Calculations on a Ge atom (bonded to 4 O) of gaseous tetramethoxygermane (Ge(OMe)4) (isolated molecule) with r2SCAN ΔSCF on r2SCAN+rVV10 geometries (remark: a 3p hole stands in for the 3d one) yield a core-level Ge 3d5/2 binding energy (from the vacuum level, calibrated to one measured line) of 37.37 eV, a core-level Ge 3d5/2 binding-energy shift (relative to Ge bonded to 4 H in gaseous GeH4) of 0.52 eV, an initial-state part of the Ge 3d5/2 shift (relative to Ge bonded to 4 H in gaseous GeH4) of 0.90 eV and a final-state (screening) part of the Ge 3d5/2 shift (relative to Ge bonded to 4 H in gaseous GeH4) of -0.38 eV.

Calculations on HF-mediated Si–N bond breaking with H₃O⁺ participation in the Si(NHSiH₃)₂(NH₂)-NH₂ cluster model of SiN_x in aqueous media (3 additional explicit water molecules, 1 M preassociated etchant, alternative associative pathway, not the lowest path found) with DLPNO-CCSD(T)/CBS//B3LYP-D4 plus ωB97M-V/SMD solvation (remark: this method missed its lab check; ωB97M-V's Si-N barriers are far below those from measured etch rates) yield a Gibbs energy barrier at 25 °C (largest rise from the reactants or any minimum reached first) of 43.0 kJ/mol.

Calculations on the fourth transition state in the aqueous cleavage of the Si-N bond of Si(CH3)(NH2)2-NHSiH3 (a cluster model of SiCN) by acid hydrolysis with H3O⁺ (3 further explicit waters, etchant at 1 mol/L, associative path; at this point: Si-N breaks) with ωB97M-V/SMD//B3LYP-D4 yield a Si-N Wiberg bond order (bond to the leaving group) of 0.15, an intrinsic atomic orbital charge on the central Si of 1.72 e and an intrinsic atomic orbital charge on the leaving N of -0.99 e.

Calculations on interstitial C next to interstitial H in 4H-SiC (P63mc) (4H polytype, charge 0, spin 1/2, about Cs symmetry, nucleus: C with 1 H at 1.09 Å, 1 C at 1.40 Å and 2 Si at 1.81 Å, part of the defect, 1.4 Å from the atom with the most spin) with HSE yield an isotropic ¹³C hyperfine coupling a of -10.5 MHz, an axial ¹³C hyperfine coupling b (A∥ = a + 2b) of 8.71 MHz, a net spin on the atom (in its Voronoi cell) of 0.064 electrons and a net p spin on the atom (in its PAW sphere) of 0.035 electrons.

With B3LYP-D4/C-PCM with no outer waters, we obtain for the uncharged aqueous species [RuO(OH)₄] (distorted square-pyramidal geometry, singlet state) a highest harmonic wavenumber of 3700 cm-1.

With r2SCAN+rVV10, we obtain for AlCl₃ on Ru(0001)-(1×1)-H with H in fcc hollow sites (molecular adsorption, coverage 0.99 nm⁻²) a deformation energy of the surface of 0.13 eV, a deformation energy of the adsorbate of 0.65 eV, an interaction energy of the deformed adsorbate and surface of -1.53 eV, a nonlocal dispersion term of the adsorption energy of -0.46 eV, a zero-point energy change on adsorption of 0.01 eV and a highest harmonic wavenumber of the adsorbate of 516 cm-1.

Calculations on alumina (No. 167) (corundum structure, equibiaxial tensile strain in the (112̄0) plane, out-of-plane stress relaxed) with r²SCAN yield a stiffness of the softest long-wavelength acoustic wave (at 6% biaxial strain) of 58.2 GPa and a stiffness of the softest long-wavelength acoustic wave (at 8% biaxial strain) of 16.2 GPa.

With ωB97X-D3(BJ), we obtain for gaseous SiOBr⁻ (singlet, anion of: bromooxosilicon) a zero-point energy of 0.102 eV.

With r²SCAN, we obtain for an In atom (neighbours O at 2.10, 2.13, 2.14, 2.27, 2.28 and 2.29 Å; nearest metal In at 3.12 Å; 4.3 Å from the defect) at an O vacancy (charge +1; the missing O was bonded to 1 In and 2 Ga; nearest metals Ga at 1.7 Å, Ga at 2.2 Å, In at 2.2 Å, In at 3.2 Å and Ga at 3.2 Å) in amorphous ternary oxide containing indium and gallium in a mole ratio of 3 to 1 (remark: not checked against measurements; a learned potential made the glass; this method's Ga and In couplings were 30 to 70% too small in two measured radicals; the isotropic part lacks core polarization; this form is never the stable one in HSE06) an isotropic ¹¹⁵In hyperfine coupling of 116 MHz, a principal ¹¹⁵In hyperfine value (smallest in size) of 112 MHz, a principal ¹¹⁵In hyperfine value (middle in size) of 112 MHz and a principal ¹¹⁵In hyperfine value (largest in size) of 124 MHz.

With RPBE-D3//r2SCAN+rVV10, we obtain for EtCpH adsorbed on α-cristobalite SiO2(101) with 4.9 single silanols per nm² (molecular adsorption, coverage 0.61 nm⁻²) (remark: the same calculation in r2SCAN+rVV10 missed its lab check) an adsorption energy (negative if bound) of -0.69 eV.

Calculations on gaseous MoI3⁺ (triplet, cation of: molybdenum triiodide) with ωB97X-D3(BJ) yield a zero-point energy of 0.059 eV.

With PW6B95-D3(BJ)//ωB97X-D3(BJ), we obtain for the gas-phase formation of SiH₂ClI and HCl from SiH₂Cl₂ and HI by protonolysis a reaction enthalpy at 298 K of 15.8 kJ/mol.

Calculations on polar orthorhombic HfO₂ (space group 29) with cation-site Er at 6.25% and compensating O vacancies on 1.56% of the O sublattice (cell and ions relaxed to zero stress, single Hf₃₀Er₂O₆₃ SQS cell) with DFT-LDA (remark: not checked against measurements) yield a mean optical permittivity of 5.09.

With HSE06 ΔSCF on r2SCAN+rVV10 geometries, we obtain for a surface Ti atom (bonded to 5 O, and to O of the adsorbate; 0.5 Å below the adsorbate-free surface's top heavy atom) beside the adsorbed product of the step MoO2Cl* → MoO2* + Cl* (earlier: MoO2Cl2 dissociates at its bond to Cl) on clean anatase TiO₂(101) surface (0.86 nm⁻² coverage) (remark: its lab check passed, but had no case like this; the product may have lower forms; less sure for a transition metal in a compound) a core-level Ti 2p3/2 binding-energy shift (relative to the substrate's own line) of -0.10 eV.

Calculations on the reaction GaCl(g) + H* → GaHCl* (insertion in a surface bond) at a surface Ga atom on H-covered GaN(0001) (H on three top atoms in four, 1.05 nm² cell) with rev-vdW-DF2//r2SCAN+rVV10 (remark: not checked against measurements) yield an activation barrier (from the adsorbed state) of 1.94 eV, a transition-state energy (relative to the separated reactants) of 0.34 eV and a reverse barrier of 1.72 eV.

With r2SCAN-D4/SMD//B3LYP-D4 with no outer waters, we obtain for the aqueous equilibrium [ScF5(H2O)]²⁻ + F⁻ ⇌ [ScF6]³⁻ + H2O (remark: the same calculation in ωB97M-V/SMD missed its lab check; the method's mean absolute error on like measurements is 8.8 log units) a log10 of the binding constant at 25 °C of 7.9.

With r2SCAN+rVV10//rev-vdW-DF2, we obtain for the reaction cyclo[CH2CH2CH2CH2CH2]* → cyclo[CH2CH2CH2CH2CH]* + H* on Al-terminated γ-TiAl(110) (remark: the same calculation in rev-vdW-DF2 missed its lab check; the slab's lower magnetic state isn't used) an activation barrier from the adsorbed reactant of 1.45 eV and an energy of the transition state relative to the gas-phase reactant of 1.10 eV.

Calculations on the second transition state in the aqueous cleavage of the Al-O bond of AlF2(H2O)-OAl(OH)2(H2O) (a cluster model of Al2O3) by HF2⁻ (3 further explicit waters, etchant at 1 mol/L, a path on which the metal first binds the new group; at this point: Al-F forms and H transfer) with ωB97M-V/SMD//B3LYP-D4 yield a Al-O Wiberg bond order (bond to the leaving group) of 0.37, an intrinsic atomic orbital charge on the central Al of 1.56 e, an intrinsic atomic orbital charge on the leaving O of -0.89 e and a Al-F Wiberg bond order (forming bond) of 0.09.

With r2SCAN+rVV10 on rescaled r2SCAN geometries, we obtain for interstitial F in CoSi (P213) (most stable site, F next to 2 Si and 2 Co, F taken from HF with release of H2) (remark: not checked against measurements) a solution energy (without zero-point energy) of 5.65 eV and a solution energy (with zero-point energy from r2SCAN) of 5.61 eV.

With r²SCAN, we obtain for an O atom (bonded to 4 In; 3.41 Å from the defect) at an O vacancy holding two H (charge +2; as one H on metal and a hydroxyl; the missing O was bonded to 2 In, 1 Ga and 1 Zn; nearest metals Zn at 1.9 Å, In at 2.2 Å, Ga at 2.4 Å, In at 2.6 Å and Zn at 3.2 Å) in amorphous In-Ga-Zn oxide (In:Ga:Zn = 2:1:2) (remark: such values missed their lab check; a learned potential made the glass) a quadrupole coupling C_Q of ¹⁷O of -0.70 MHz and a field-gradient asymmetry η of 0.35.

Calculations on the gas-phase ion-pair formation e⁻ + ZrCp2Me2 → ZrCp2Me⁺ + CH3⁻ + e⁻ with r2SCAN-D4//ωB97X-D3(BJ) (remark: not checked against measurements) yield a thermochemical threshold energy at 0 K of 8.30 eV.

With vdW-DF2, we obtain for a methanol molecule adsorbed on the clean (100) surface of TiN (molecular adsorption, coverage 0.86 nm⁻²) (remark: the program warned about an electronic state) a shortest bond from adsorbate O to surface Ti of 2.32 Å.

Calculations on Ir₄Ca₃Ge₄ (No. 217) (structure optimized with r2SCAN) with HSE yield a ballistic conductance per area (across the (001) plane) of 0.263 ×10¹⁵ S/m², a ballistic conductance per area (across the (110) plane) of 0.268 ×10¹⁵ S/m² and a ballistic conductance per area (across the (111) plane) of 0.269 ×10¹⁵ S/m².

Calculations on the reaction Si-Si + HF → Si-F + H-Si of one molecule with one Si-Si bond in hydrogenated amorphous silicon (a-Si:H) containing 10% hydrogen (H₁₂Si₁₀₈ supercell) (lowest identified by screening such bonds) with PBE0-D3(BJ) on r2SCAN+rVV10 geometries (remark: the same calculation in r2SCAN+rVV10 missed its lab check on reaction energies; a learned potential made the glass; some cells of the glass have a lower form) yield a reaction energy (from the free gas and the empty glass, negative if favourable) of -2.19 eV.

Calculations on a shorted capacitor of tetragonal (P4mm) PbTiO3 (001) between Pt(001) electrodes (17 cation planes thick, ending in PbO, fcc Pt strained to fit the film, single domain, with Ba in place of all the outermost cations at its top interface, polarized away from the top interface) with RPBE on r2SCAN+rVV10 geometries (remark: the same calculation in HSE06 missed its lab check; an interface reacted) yield an electron barrier (interface that the polarization points away from) of 1.34 eV, an electron barrier (interface that the polarization points toward) of 0.77 eV, a hole barrier (interface that the polarization points away from) of 0.43 eV and a hole barrier (interface that the polarization points toward) of 0.99 eV.

With PBEsol on r2SCAN geometries, we obtain for the v_C× defect in tungsten carbide (No. 187) (remark: not checked against measurements) a formation energy (against diamond) of 2.66 eV.

Calculations on the elementary step SiH₂F* → SiH₂* + F* on the Si-terminated (011) surface of MnP-type RhSi (axes b < a < c) with harmonic transition-state theory on RPBE//rev-vdW-DF2 yield a log10 of the forward rate constant in s⁻¹ (200 °C) of 9.6, a log10 of the forward rate constant in s⁻¹ (300 °C) of 10.1, a log10 of the forward rate constant in s⁻¹ (400 °C) of 10.5 and a log10 of the backward rate constant in s⁻¹ (300 °C, per site at unit coverages) of 7.9.

Calculations on polar orthorhombic HfO₂ with Si substituting for 6.25% of the cations ((001) film, εxx = εyy = -1%, single SQS cell (Hf₃₀Si₂O₆₄)) with r²SCAN (remark: not checked against measurements) yield a lattice constant a of 5.245 Å, a lattice constant b of 4.947 Å and a lattice constant c of 5.060 Å.

With optB88-vdW//rev-vdW-DF2, we obtain for the dissociation of adsorbed H₂ into 2 H adatoms on Mo(321) with SiCl preadsorbed at 5.4 nm⁻² (in-plane cell area 1.11 nm²) (remark: the same calculation in rev-vdW-DF2 missed its lab check on clean surfaces' barriers; the layer is metastable) an energy of the transition state relative to the gas-phase reactant of -0.15 eV and an energy of the transition state less that on the clean surface, both relative to the gas of 0.21 eV.

With DD-PBE0 on HSE06 geometries, we obtain for a Cᵢ-Pt_Si pair in diamond cubic silicon (No. 227) (charge +1, spin 1/2, about Cs symmetry, nucleus: Si with 4 Si at 2.34 to 2.37 Å, 3.43 Å from the atom with the most spin, mean of 2 alike) a net spin on the atom (in its Voronoi cell) of 0.029 electrons.

With ωB97M-V//ωB97X-D3(BJ), we obtain for gaseous GaCl3(OMe2) (name: trichloro(dimethyl ether)gallium) a Ga 4s share of the extra electron's orbital in the fragmented anion of 36 %, a Cl 3p share of the extra electron's orbital in the fragmented anion of 34 %, a Ga 4p share of the extra electron's orbital in the fragmented anion of 23 %, a share of the extra electron's orbital in the fragmented anion that lies outside the free atoms' occupied shells of 6 % and a root-mean-square radius of the extra electron's orbital in the fragmented anion of 2.0 Å.

With r2SCAN molecular dynamics, we obtain for the recoil ejection of Al from the surface of Al(100) without adsorbates (kick 50° from the outward normal at a random open azimuth to the Al atom, which has 8 Al-Al bonds to the surface and is outermost, 1.27 nm² cell at 0 K, one trajectory after a recoil of 7.923 eV) a rise of the Al (at 10.91 fs) of 0.52 Å, a rise of the Al (at 21.13 fs) of 1.00 Å, a rise of the Al (at 31.61 fs) of 1.51 Å, a rise of the Al (at 42.28 fs) of 2.00 Å, a rise of the Al (at 54.71 fs) of 2.55 Å and a rise of the Al (at 66.2 fs) of 3.01 Å.